Computed values

| formula | space group | theory | result |
|---|---|---|---|
| LiEu$_{2}$(CN$_{2}$)I$_{3}$ | Fd-3m | DFT-r2SCAN | per-atom electron population of the occupied N(2p) states 3.9; nitrogen 2p band centre (filled states only, valence band top at zero) -5.64 eV; per-atom electron population of the occupied I(5p) states 5.4; iodine 5p band centre (filled states only, valence band top at zero) -4.15 eV |
| CsTlTiF6 | P312 | DFT-r2SCAN | per-atom electron population of the occupied Ti(3d) states 1.7; titanium 3d band centre (filled states only, valence band top at zero) -3.63 eV; per-atom electron population of the occupied F(2p) states 5.6; fluorine 2p band centre (filled states only, valence band top at zero) -2.46 eV |
| YPt$_{5}$Si$_{2}$ | Immm | DFT-r2SCAN | per-atom electron population of the occupied Y(4d) states 2.0; centre of gravity of the occupied Y 4d states with respect to the Fermi energy -3.31 eV; per-atom electron population of the occupied Pt(5d) states 9.0; centre of gravity of the occupied Pt 5d states with respect to the Fermi energy -4.22 eV; per-atom electron population of the occupied Si(3p) states 2.8; centre of gravity of the occupied Si 3p states with respect to the Fermi energy -5.31 eV |
| MgTi2Al2 | P4/mbm | DFT-r2SCAN | per-atom electron population of the occupied Ti(3d) states 3.1; centre of gravity of the occupied Ti 3d states with respect to the Fermi energy -1.37 eV; per-atom electron population of the occupied Al(3p) states 2.6; centre of gravity of the occupied Al 3p states with respect to the Fermi energy -2.74 eV |